Calculated properties

## alpha-Al2O3 in R-3c, Os on Al's site, charge -2, spin 1/2, about C1 symmetry, nucleus: O with 3 Al at 1.75 to 1.86 Å and 1 Os at 2.28 Å, 2.28 Å from the atom with the most spin
HSE06 results
remark: this charge is never the stable one
p-projected spin magnetization within the atom's PAW sphere: 0.055 electrons

## thermal ALD of Ni on Ni(111) from Ni(EtCp)2, then O2, then CH3OH, doses: 10 Pa for 2 s then 100 Pa for 10 s then 100 Pa for 10 s, with 5 s purges
a mean-field microkinetic model on rev-vdW-DF2 (worse than guessing on published processes) results
remark: this model missed its lab check; may miss an oxide, with no Hubbard U; the model has no sink for the precursor's carbon, so any that stays limits growth; no sign that the precursor is stable; saturation is unsure, as dense layers rebuild the surface; the precursor may go on decomposing, so the real window may end far lower; the film may be impure
T$_{max}$ of the ALD window (temperature scan from 50 to 400 °C): 400 °C

## TaAl3 in I4/mmm, D022 structure, under a constant hydrostatic pressure of 8 GPa, in tension along [100], other stresses relaxed, stress and strain counted from the hydrostatic state
r2SCAN results
remark: past the first instability in r2SCAN
volumetric strain at a tensile strain of 13.8%: 7.0 %
volumetric strain at a tensile strain of 14.5%: 7.3 %
volumetric strain at a tensile strain of 15%: 7.3 %
volumetric strain at a tensile strain of 15.3%: 7.4 %
volumetric strain at a tensile strain of 15.6%: 7.3 %
volumetric strain at a tensile strain of 16.2%: 1.2 %

## monoclinic HfO$_2$, nearest-neighbor C$_\text{O}$–S$_\text{O}$ pair, charge +1, spin 1/2, on the O site with 3 Hf at a mean 2.08 Å and the O site with 3 Hf at a mean 2.08 Å, about C1 symmetry, nucleus: S with 1 C at 1.72 Å and 4 Hf at 2.42 to 3.06 Å, part of the defect, 1.72 Å from the atom with the most spin
PBEsol on HSE06 geometries results
remark: the isotropic part lacks core polarization
isotropic hyperfine parameter a for ³³S: -2.08 MHz
³³S axial hyperfine coupling constant b (where A∥ = a + 2b): 12.2 MHz